[DFT-PBEsol] PbSi3C2Ge2 (Pm), under uniaxial strain of +2% in the [001] direction, other dimensions fixed: electronic density of states near the Fermi level (within about 0.4 eV) = 0.208 states/eV per atom
[revPBE] SrCaIr3O8 (R3m) (remark: doubtful: the average over energy may be far from the value at the Fermi level itself, and can even change the other way): electronic density of states near the Fermi level (within about 0.4 eV) = 0.467 states/eV per atom
[r2SCAN+rVV10] Sn3Zr3C4Ge2 (P3m1): electronic density of states near the Fermi level (within about 0.4 eV) = 0.323 states/eV per atom
[DFT-PBEsol] ZrVSi4 (P2/c), fixed ZrTiSi4 cell: electronic density of states near the Fermi level (within about 0.4 eV) = 0.401 states/eV per atom
[PBE+D3(BJ)] W3TaS4Se4 (P3m1), ε_biax = +1.6% in the (0001) plane, all other strains zero: electronic density of states near the Fermi level (within about 0.4 eV) = 0.193 states/eV per atom, E_strained − E_unstrained = 7.331 meV/atom, mean in-plane normal stress in the tension-positive convention = 3.919 GPa
[DFT-PBEsol] Al4Zr2C5 (R-3m), ε_biax = +1.5% in the (0001) plane: electronic density of states near the Fermi level (within about 0.4 eV) = 0.175 states/eV per atom, E_strained − E_unstrained = 7.465 meV/atom, mean in-plane normal stress in the tension-positive convention = 6.611 GPa
[DFT-PBEsol] Ag9CuIn2Sn4 (Cm), under uniaxial strain of +3% in the [100] direction, other dimensions fixed: electronic density of states near the Fermi level (within about 0.4 eV) = 0.295 states/eV per atom, E_strained − E_unstrained = 4.965 meV/atom, uniaxial tensile stress (negative in compression) = 2.637 GPa
[rev-vdW-DF2] HfNbTi2O8 (Pmmm): electronic density of states near the Fermi level (within about 0.4 eV) = 0.403 states/eV per atom
[DFT-PBE] HfW3Mo2N6 (P-3m1), pressurized to 16 GPa: electronic density of states near the Fermi level (within about 0.4 eV) = 0.373 states/eV per atom
[DFT-r2SCAN] VCoSi (Pnma), ε_biax = +3% in the (001) plane (remark: doubtful: the average over energy may be far from the value at the Fermi level itself, and can even change the other way): electronic density of states near the Fermi level (within about 0.4 eV) = 0.664 states/eV per atom
[DFT-PBE] VWO5 (Pmm2), ε_biax = +4.5% in the (001) plane, all other strains zero: electronic density of states near the Fermi level (within about 0.4 eV) = 0.272 states/eV per atom, degree of spin polarisation around EF = 30.71 %, maximum spin magnetic moment on a single atom = 0.666 μ_B, E_strained − E_unstrained = 66.08 meV/atom, mean in-plane normal stress in the tension-positive convention = 16.34 GPa
[revPBE] stage-1 RbC8, under uniaxial strain of +2.4% in the [010] direction (remark: doubtful): electronic density of states near the Fermi level (within about 0.4 eV) = 0.184 states/eV per atom
[PBE+D3(BJ)] Ge9Sn2Si (Cm), under uniaxial strain of +0.75% in the [001] direction: electronic density of states near the Fermi level (within about 0.4 eV) = 0.046 states/eV per atom
[optB88-vdW] Mn3Co2PtGe6 (Cmmm): electronic density of states near the Fermi level (within about 0.4 eV) = 0.555 states/eV per atom, degree of spin polarisation around EF = 8.41 %, maximum spin magnetic moment on a single atom = 2.007 μ_B
[DFT (LDA)] W3ZrSe8 (Pmm2): electronic density of states near the Fermi level (within about 0.4 eV) = 0.330 states/eV per atom
[DFT-PBEsol] RuIrCo (P3m1), under uniaxial strain of +1% in the [11-20] direction: electronic density of states near the Fermi level (within about 0.4 eV) = 1.208 states/eV per atom, maximum spin magnetic moment on a single atom = 1.356 μ_B, E_strained − E_unstrained = 2.072 meV/atom, uniaxial tensile stress (negative in compression) = 4.969 GPa